Calculations on GaSnAsO6 [P312] with DFT-r2SCAN yield a V/N of 10.2 A^3/atom.